Task: estimate the PBE0-D3(BJ)//ωB97X-D3(BJ) result for the vapor-phase conversion of TiBr4 and GeH4 into TiHBr3 and GeH3Br by exchange of ligands (remark: not checked against measurements).
Answer: ΔH_rxn at 298 K 103.6 kJ/mol

Q: What does PBE0-D3(BJ)//ωB97X-D3(BJ) give for the homogeneous gas-phase protolytic reaction between NbCl2F3 and HCl producing NbCl3F2 and HF (remark: the same calculation in ωB97M-V missed its lab check on transition metals' reaction enthalpies)?
A: The ΔH_rxn at 298 K is 20.7 kJ/mol.